{"compound": "clean (111) facet of Cu", "system": "reaction C3H7O* + H2O → iPrOH + OH* at a full inhibitor layer of isopropanol (bound by iPrOH → C3H7O* + ½ H2; 3.4 per nm²), cell footprint 1.48 nm², gas pressure set to 10 Pa", "method": "transition-state theory on rev-vdW-DF2//r2SCAN+rVV10", "remark": "r2SCAN+rVV10 missed its lab check on layers' densities and losses", "activation energy for reaction out of the adsorbed state from the Arrhenius equation at 250 °C [eV]": 0.05, "log10 of the surface reaction rate constant relative to the adsorbed state, k in s⁻¹, T = 250 °C": 10.6, "log10 of the rate constant of the reverse reaction in s⁻¹ at 250 °C": 12.4, "Arrhenius-form activation energy for release of the gaseous product from the surface at 250 °C [eV]": 0.65, "log10[k_des(product) (s⁻¹)] at 250 °C": 11.3, "decadic logarithm of the reaction probability per incident molecule at 250 °C": -2.8}
{"compound": "amorphous SiO₂ surface with an OH density of 4.1 nm⁻²", "system": "reaction O-H* + Cu(hfac)2 → O-Cu(hfac)* + Hhfac (Cu(hfac)2 = bis(hexafluoroacetylacetonato)copper), lateral cell area: 2.90 nm²", "method": "r2SCAN+rVV10", "remark": "one patch of a glass that a learned potential made; the slab has a lower form", "ZPE correction to E_TS (reference: separated reactants) [eV]": -0.10}
{"compound": "bare TiN(100)", "system": "reaction [C4H9S]* + CCTBA → [C4H9S]Co2(CO)5(C6H10)* + CO (CCTBA = dicobalt hexacarbonyl tert-butylacetylene) at a full inhibitor layer of butanethiol (bound by BuSH → C4H9S* + ½ H2; 5.6 per nm²), less one molecule per cell,, 1.78 nm² cell", "method": "r2SCAN+rVV10", "remark": "not checked against measurements; a structure isn't fully relaxed; from a constrained structure, not a true saddle; its electronic state is in doubt; the reference layer relaxed to a lower form", "surface reaction barrier starting from the adsorbed state [eV]": 4.59}
{"compound": "clean (0001) facet of Ru", "system": "reaction [C4H11O3Si]H* + HfCl4 → [C4H11O3Si]HfCl3* + HCl at a full inhibitor layer of butyltrihydroxysilane (bound by Si(nBu)(OH)3 → SiC4H11O3* + ½ H2; 5.1 per nm²), cell footprint 1.57 nm², gas pressure set to 10 Pa", "method": "transition-state theory on optB88-vdW//r2SCAN+rVV10", "remark": "not checked against measurements; with estimated vibrations", "log10 of the surface reaction rate constant relative to the adsorbed state, k in s⁻¹, T = 250 °C": -0.1}
{"compound": "bare W(110)", "system": "reaction C3H4F3S* → C3H4F3* + S* at a full inhibitor layer of CF3C2H4SH (bound by CF3C2H4SH → C3H4SF3* + ½ H2; 6.1 per nm²), 1.48 nm² cell", "method": "optB88-vdW//r2SCAN+rVV10", "remark": "r2SCAN+rVV10 missed its lab check on layers' densities and losses; the products may lie far above their lowest places", "energy change of reaction, with the products still adsorbed [eV]": -0.35}
{"compound": "monoclinic HfO₂(1̄11) hydroxylated to 2.3 OH/nm² at terminal sites and 2.3 OH/nm² at bridging sites", "system": "HfCl4 adsorbed on a full inhibitor layer of aniline (bound by aniline + OH* → C6H6N* + H2O; 4.6 per nm²), lateral cell area: 1.31 nm²", "method": "transition-state theory on optB88-vdW//r2SCAN+rVV10", "remark": "not checked against measurements; with estimated vibrations", "decadic logarithm of the molecular desorption rate constant in s⁻¹ at 150 °C": 12.3}
{"compound": "a-MoO₃ surface (4.1 OH nm⁻²) representing the native oxide of molybdenum", "system": "reaction O-H* + Ru(PhEt)(Et-chd) → O-Ru(Et-chd)(PhEt·H)* (Ru(PhEt)(Et-chd) = (1-ethyl-1,4-cyclohexadiene)(ethylbenzene)ruthenium), cell footprint 1.46 nm², gas pressure set to 10 Pa", "method": "transition-state theory on r2SCAN+rVV10", "remark": "this method missed its lab check on sticking probabilities; a higher saddle may lie on the way; a lower path may exist; one patch of a glass that a learned potential made; the product can fall back, so it assumes a further step that takes 1 s; with estimated vibrations", "base-10 logarithm of the per-site net rate in s⁻¹ at 150 °C, assuming no competing reactions": -11.2, "base-10 logarithm of the per-site net rate in s⁻¹ at 250 °C, assuming no competing reactions": -9.2, "base-10 logarithm of the per-site net rate in s⁻¹ at 350 °C, assuming no competing reactions": -7.8, "base-10 logarithm of the per-site net rate in s⁻¹ at 450 °C, assuming no competing reactions": -7.1}